With r2SCAN, we obtain for a ZrCoNiZn(110) slab (F-43m, no. 216) (t_film = 8.5 Å) a theoretical energy band gap of 0.0 eV.